Computed values

cubic ordered Cs0.875K0.125F (space group #225) was studied in DFT (r2SCAN), where its mixing energy relative to CsF and KF in the Fm-3m structure equals 15.57 meV per atom.